First-principles data

crystal & system & functional & remark & pseudocubic short-axis length [Å] & intermediate pseudocubic lattice parameter [Å] & longest cell edge in the pseudocubic setting [Å] \\
\hline
Ce-doped m-ZrO$_2$ (P21/c), 12.5 cat% Ce & stress-free, one quasi-random Zr28Ce4O64 cell & DFT-LDA & - & 5.150 & 5.213 & 5.291 \\
monoclinic (P21/c) ZrO2 with uncompensated vacancies on 3.12% of the O sites & clamped to the polar phase's (001) plane at 0% biaxial strain, in its own lowest orientation, Zr32O62 cell & DFT (r2SCAN) & not checked against measurements & 5.074 & 5.282 & 5.298 \\
Ga-doped, O-deficient tetragonal Hf$_{0.5}$Zr$_{0.5}$O$_2$ (P42/nmc) with Ga on 6.25% of cation sites and compensating vacancies on 1.56% of O sites & clamped to the polar phase's (111) plane at -2% biaxial strain, in its own lowest orientation, one quasi-random Hf15Zr15Ga2O63 cell & DFT-LDA & not checked against measurements; the tetragonal cell is distorted, and is tetragonal only on average & 5.017 & 5.033 & 5.101 \\
monoclinic (P21/c) HfO2 with Sc on 6.25% of the cation sites and compensating vacancies on 1.56% of the O sites & clamped to the polar phase's (001) plane at +3% biaxial strain, in its own lowest orientation, one quasi-random Hf30Sc2O63 cell & DFT (r2SCAN) & not checked against measurements & 5.092 & 5.181 & 5.397 \\
P21/c ZrO$_2$ with 9.38% of the cations replaced by Al and 9.38% by V & stress-free, one quasi-random Zr26Al3V3O64 cell & r2SCAN+rVV10 & not checked against measurements & 5.076 & 5.091 & 5.358 \\
6.25 cat.% Sn-doped tetragonal ZrO$_2$ (P42/nmc) with 3.12% uncompensated O vacancies per O site & stress-free, one quasi-random Zr30Sn2O62 cell & DFT (r2SCAN) & not checked against measurements & 5.100 & 5.101 & 5.233 \\
Pca2₁ HfO$_2$ with 3.12% Sr on cation sites, compensated by vacancies on 1.56% of O sites & clamped to the polar phase's (001) plane at +3% biaxial strain, in its own lowest orientation, one quasi-random Hf31SrO63 cell & DFT-LDA & not checked against measurements & 4.887 & 5.132 & 5.349 \\
antipolar Pbca Hf$_{0.5}$Zr$_{0.5}$O$_2$ co-doped with 12.5% La and 6.25% Si on the cation sublattice and charge-compensated by 3.12% vacancies on the O sublattice & stress-free, one quasi-random Hf13Zr13La4Si2O62 cell & DFT-LDA & not checked against measurements & 5.026 & 5.094 & 5.240 \\
tetragonal (P42/nmc) ZrO2 with Y on 6.25% of the cation sites and compensating vacancies on 1.56% of the O sites & clamped to the polar phase's (001) plane at +2% biaxial strain, in its own lowest orientation, one quasi-random Zr30Y2O63 cell & DFT-LDA & not checked against measurements; the tetragonal cell is distorted, and is tetragonal only on average & 5.040 & 5.132 & 5.325 \\
antipolar orthorhombic (Pbca) ZrO2 with In on 12.5% of the cation sites and Nb on 12.5% of the cation sites & stress-free, one quasi-random Zr24In4Nb4O64 cell & r2SCAN+rVV10 & not checked against measurements & 5.016 & 5.076 & 5.244 \\
t-phase (P42/nmc) Hf$_{0.5}$Zr$_{0.5}$O$_2$ with Al and Si dopants on 6.25% and 3.12% of the cation sites and compensating vacancies on 1.56% of the O sublattice & stress-free, one quasi-random Zr15Hf14Al2SiO63 cell & hybrid DFT (HSE06) & not checked against measurements; the tetragonal cell is distorted, and is tetragonal only on average & 5.045 & 5.066 & 5.207 \\
monoclinic P21/c HfO$_2$ with 6.25% cation-site Lu doping and 1.56% of O sites vacant for charge compensation & stress-free, one quasi-random Hf30Lu2O63 cell & DFT (PBEsol) & not checked against measurements & 5.113 & 5.186 & 5.282 \\
titanium-doped tetragonal-phase Hf$_{0.5}$Zr$_{0.5}$O$_2$ (P42/nmc), doping level 6.25% of cation sites & clamped to the polar phase's (111) plane at +3% biaxial strain, in its own lowest orientation, one quasi-random Hf15Zr15Ti2O64 cell & r2SCAN+rVV10 & not checked against measurements; the tetragonal cell is distorted, and is tetragonal only on average & 5.083 & 5.105 & 5.262 \\
Dy-doped, O-deficient tetragonal Hf$_{0.5}$Zr$_{0.5}$O$_2$ (P42/nmc) with Dy on 12.5% of cation sites and compensating vacancies on 3.12% of O sites & stress-free, one quasi-random Hf14Zr14Dy4O62 cell & r2SCAN+rVV10 & not checked against measurements; the tetragonal cell is distorted, and is tetragonal only on average; nearer to cubic than to tetragonal & 5.118 & 5.127 & 5.132 \\
antipolar orthorhombic HfO$_2$ (space group Pbca) in which vanadium substitutes for 3.12% of the cations and nitrogen for 1.56% of the anions & stress-free, one quasi-random Hf31VO63N cell & r2SCAN+rVV10 & not checked against measurements & 4.981 & 5.041 & 5.212 \\
tetragonal (P42/nmc) HfO2 with Si on 6.25% of the cation sites & stress-free, one quasi-random Hf30Si2O64 cell & DFT (r2SCAN) & not checked against measurements; the tetragonal cell is distorted, and is tetragonal only on average & 5.037 & 5.053 & 5.212 \\
ZrO$_2$ (Pca2₁) & clamped to the polar phase's (111) plane at -2% biaxial strain, in its own lowest orientation & DFT (r2SCAN) & not checked against measurements & 5.044 & 5.059 & 5.238 \\
monoclinic P21/c HfO$_2$ & clamped to the polar phase's (011) plane at +1% biaxial strain, in its own lowest orientation & DFT-LDA & not checked against measurements & 4.917 & 5.184 & 5.234 \\
3.12 cat.% Si-doped tetragonal Hf$_{0.5}$Zr$_{0.5}$O$_2$ (P42/nmc) with 1.56% uncompensated O vacancies per O site & stress-free, one quasi-random Zr16Hf15SiO63 cell & DFT (r2SCAN) & not checked against measurements & 5.066 & 5.069 & 5.207 \\
titanium-doped tetragonal-phase ZrO$_2$ (P42/nmc), doping level 6.25% of cation sites & clamped to the polar phase's (001) plane at -1% biaxial strain, in its own lowest orientation, one quasi-random Zr30Ti2O64 cell & DFT (r2SCAN) & not checked against measurements & 5.002 & 5.108 & 5.235 \\
Si-doped m-Hf$_{0.5}$Zr$_{0.5}$O$_2$ (P21/c), 6.25 cat% Si & clamped to the polar phase's (001) plane at +3% biaxial strain, in its own lowest orientation, one quasi-random Hf15Zr15Si2O64 cell & DFT (r2SCAN) & not checked against measurements & 5.113 & 5.185 & 5.479 \\
Ca:ZrO$_2$ in the antipolar Pbca phase, 3.12 cation% Ca, with compensating V_O on 1.56% of O sites & clamped to the polar phase's (001) plane at +2% biaxial strain, in its own lowest orientation, one quasi-random Zr31CaO63 cell & DFT (PBEsol) & not checked against measurements & 4.952 & 5.156 & 5.364 \\
antipolar orthorhombic (Pbca) Hf0.5Zr0.5O2 with La on 3.12% of the cation sites, Sc on 3.12% of the cation sites and compensating vacancies on 1.56% of the O sites & stress-free, one quasi-random Hf15Zr15LaScO63 cell & DFT-LDA & not checked against measurements & 4.974 & 5.040 & 5.202 \\
monoclinic (P21/c) ZrO2 with Y on 12.5% of the cation sites and compensating vacancies on 3.12% of the O sites & stress-free, one quasi-random Zr28Y4O62 cell & r2SCAN+rVV10 & - & 5.178 & 5.237 & 5.329 \\
Sr:ZrO$_2$ in the antipolar Pbca phase, 3.12 cation% Sr, with compensating V_O on 1.56% of O sites & clamped to the polar phase's (001) plane at +3% biaxial strain, in its own lowest orientation, one quasi-random Zr31SrO63 cell & DFT (r2SCAN) & not checked against measurements & 4.939 & 5.230 & 5.456 \\
nonpolar orthorhombic Pbcn HfO$_2$ co-doped with 3.12% Y on the cation sublattice and 1.56% F on the anion sublattice & stress-free, one quasi-random Hf31YO63F cell & DFT (r2SCAN) & not checked against measurements & 4.917 & 5.233 & 5.743 \\
La-doped, O-deficient tetragonal HfO$_2$ (P42/nmc) with La on 12.5% of cation sites and compensating vacancies on 3.12% of O sites & clamped to the polar phase's (111) plane at 0% biaxial strain, in its own lowest orientation, one quasi-random Hf28La4O62 cell & DFT (PBEsol) & not checked against measurements; the tetragonal cell is distorted, and is tetragonal only on average; nearer to cubic than to tetragonal & 5.128 & 5.149 & 5.176 \\
Al:ZrO$_2$ in the antipolar Pbca phase, 6.25 cation% Al, with compensating V_O on 1.56% of O sites & clamped to the polar phase's (001) plane at +3% biaxial strain, in its own lowest orientation, one quasi-random Zr30Al2O63 cell & r2SCAN+rVV10 & not checked against measurements & 4.893 & 5.195 & 5.414 \\
Ti-doped m-HfO$_2$ (P21/c), 9.38 cat% Ti & stress-free, one quasi-random Hf29Ti3O64 cell & r2SCAN+rVV10 & not checked against measurements & 5.064 & 5.156 & 5.249 \\
t-phase (P42/nmc) HfO$_2$ with Al and Si dopants on 12.5% and 6.25% of the cation sites and compensating vacancies on 3.12% of the O sublattice & stress-free, one quasi-random Hf26Al4Si2O62 cell & DFT (PBEsol) & not checked against measurements; the tetragonal cell is distorted, and is tetragonal only on average & 4.993 & 5.011 & 5.179 \\
Gd-doped, O-deficient tetragonal ZrO$_2$ (P42/nmc) with Gd on 12.5% of cation sites and compensating vacancies on 3.12% of O sites & stress-free, one quasi-random Zr28Gd4O62 cell & DFT (r2SCAN) & not checked against measurements; the tetragonal cell is distorted, and is tetragonal only on average & 5.152 & 5.153 & 5.185 \\
Ga-doped, O-deficient tetragonal Hf$_{0.5}$Zr$_{0.5}$O$_2$ (P42/nmc) with Ga on 12.5% of cation sites and compensating vacancies on 3.12% of O sites & clamped to the polar phase's (111) plane at -2% biaxial strain, in its own lowest orientation, one quasi-random Hf14Zr14Ga4O62 cell & DFT-LDA & not checked against measurements; the tetragonal cell is distorted, and is tetragonal only on average & 4.991 & 5.018 & 5.084 \\